DFT results

We ran mBEEF on MgLa2SiO6 (I4/m) (-1.2% biaxial strain in the (001) plane) and found that its average volume per atom is 10.9 A^3/atom.
When potassium gold chloride (K₄AuCl₃) (Pm3̄m) is calculated with DFT-HSE06, the cell length a is 6.481 angstrom, the density ρ is 2.804 g/cm³ and the average distance from each atom to its closest neighbor is 3.240 angstrom.
When Sn3Se4Te2 (P-3m1) (-0.8% uniaxial strain along [11-20]) is calculated with rVV10 (remark: without LO-TO splitting), the highest phonon wavenumber at q = 0 (without LO–TO splitting) is 208 cm^-1.
We ran DFT-PBEsol on Rb₂ZnGeTe₄ (I4̄2m) and found that its average volume per atom is 32.8 A^3/atom.